First-principles data

Calculations on monoclinic Pt₅S₆Tl₂ (space group P2₁/c, #14) with r2SCAN yield a mean Tl Bader volume of 27.2 Å³, a mean Pt Bader volume of 20.2 Å³ and a mean S Bader volume of 19.6 Å³.
With r2SCAN, we obtain for Y3Cu2Ag3 (space group P-62m) a mean Y Bader volume of 16.2 Å³, a mean Cu Bader volume of 21.0 Å³ and a mean Ag Bader volume of 26.0 Å³.
With r2SCAN, we obtain for orthorhombic FNiSb (space group Pmmn, #59) a mean Ni Bader volume of 12.9 Å³, a mean Sb Bader volume of 19.8 Å³ and a mean F Bader volume of 11.4 Å³.
Calculations on hexagonal AlCuHfPd (space group P6̄m2, #187) with r2SCAN yield a mean Hf Bader volume of 14.1 Å³, a mean Pd Bader volume of 23.3 Å³, a mean Cu Bader volume of 17.4 Å³ and a mean Al Bader volume of 9.1 Å³.
With r2SCAN, we obtain for ScFeRu2C (space group P4/mmm) a mean Sc Bader volume of 9.9 Å³, a mean Fe Bader volume of 11.8 Å³, a mean Ru Bader volume of 17.4 Å³ and a mean C Bader volume of 8.2 Å³.
Calculations on monoclinic Ag₂F₈NiRh (space group P2/m, #10) with r²SCAN+U yield a mean Ag Bader volume of 17.2 Å³, a mean Ni Bader volume of 9.3 Å³, a mean Rh Bader volume of 12.1 Å³ and a mean F Bader volume of 13.8 Å³.
With r2SCAN, we obtain for orthorhombic GeLa₄NSi (space group Cmcm, #63) a mean La Bader volume of 24.6 Å³, a mean Ge Bader volume of 40.6 Å³, a mean Si Bader volume of 40.0 Å³ and a mean N Bader volume of 14.8 Å³.
Calculations on triclinic C₁₃H₁₄ClN₅ (space group P1̄, #2) with r²SCAN+rVV10 yield a mean C Bader volume of 9.0 Å³, a mean H Bader volume of 5.8 Å³, a mean N Bader volume of 12.9 Å³ and a mean Cl Bader volume of 32.2 Å³.
With r2SCAN, we obtain for orthorhombic AlFe₄Ge (space group Pmc2₁, #26) a mean Fe Bader volume of 12.9 Å³, a mean Al Bader volume of 7.4 Å³ and a mean Ge Bader volume of 15.4 Å³.
Calculations on rhombohedral Al₂Sc₄Y (space group R3̄m, #166) with r2SCAN yield a mean Y Bader volume of 18.5 Å³, a mean Sc Bader volume of 17.4 Å³ and a mean Al Bader volume of 35.5 Å³.
With r2SCAN, we obtain for tetragonal ordered Mg₀.₅Cd₀.₅GeP₂ (space group I4̄, #82) a mean Mg Bader volume of 6.8 Å³, a mean Cd Bader volume of 21.5 Å³, a mean Ge Bader volume of 16.8 Å³ and a mean P Bader volume of 29.0 Å³.
Calculations on monoclinic Si₄Sr₅ (space group C2/m, #12) with r2SCAN yield a mean Sr Bader volume of 22.3 Å³ and a mean Si Bader volume of 38.5 Å³.
Calculations on tetragonal Au₈Cr (space group I4/mmm, #139) with r2SCAN yield a mean Cr Bader volume of 11.2 Å³ and a mean Au Bader volume of 18.1 Å³.
With r²SCAN+rVV10, we obtain for triclinic C₉H₁₀N₂S₂ (space group P1̄, #2) a mean C Bader volume of 10.6 Å³, a mean H Bader volume of 6.2 Å³, a mean N Bader volume of 13.9 Å³ and a mean S Bader volume of 28.3 Å³.
With r2SCAN, we obtain for cubic La₂Pt₃Y₂ (space group I2₁3, #199) a mean La Bader volume of 22.3 Å³, a mean Y Bader volume of 16.4 Å³ and a mean Pt Bader volume of 33.7 Å³.
With r2SCAN, we obtain for La3Pd2Ge7 (space group P2/m) a mean La Bader volume of 21.9 Å³, a mean Pd Bader volume of 20.3 Å³ and a mean Ge Bader volume of 21.5 Å³.
Calculations on GdNpO4 (space group P4/mmm) with r²SCAN+U yield a mean Gd Bader volume of 13.6 Å³, a mean Np Bader volume of 14.5 Å³ and a mean O Bader volume of 12.3 Å³.
Calculations on RbPb2NpBr8 (space group P2/m) with r²SCAN+U yield a mean Rb Bader volume of 28.5 Å³, a mean Pb Bader volume of 26.8 Å³, a mean Np Bader volume of 22.4 Å³ and a mean Br Bader volume of 43.1 Å³.
With r²SCAN+rVV10, we obtain for monoclinic FNpSe₂Tl (space group P2₁/m, #11) a mean Tl Bader volume of 31.3 Å³, a mean Np Bader volume of 19.9 Å³, a mean Se Bader volume of 35.5 Å³ and a mean F Bader volume of 17.0 Å³.
Calculations on monoclinic Cr₃GaN (space group P2₁/m, #11) with r2SCAN yield a mean Cr Bader volume of 11.4 Å³, a mean Ga Bader volume of 17.2 Å³ and a mean N Bader volume of 10.0 Å³.
With r2SCAN, we obtain for orthorhombic ordered LaGa₂.₅Al₀.₅ (space group Amm2, #38) a mean La Bader volume of 23.5 Å³, a mean Ga Bader volume of 21.8 Å³ and a mean Al Bader volume of 17.7 Å³.
Calculations on AgIr2F11 (space group I4/mcm) with r2SCAN yield a mean Ag Bader volume of 18.9 Å³, a mean Ir Bader volume of 11.0 Å³ and a mean F Bader volume of 14.1 Å³.
With r²SCAN+rVV10, we obtain for Ta2PdSe7 (space group C2/m) a mean Pd Bader volume of 15.8 Å³, a mean Ta Bader volume of 12.8 Å³ and a mean Se Bader volume of 26.1 Å³.
With r²SCAN+U, we obtain for rhombohedral CoLa₂O₁₂Sr₂W₂ (space group R3̄m, #166) a mean Sr Bader volume of 16.3 Å³, a mean La Bader volume of 17.6 Å³, a mean Co Bader volume of 8.1 Å³, a mean W Bader volume of 8.4 Å³ and a mean O Bader volume of 12.4 Å³.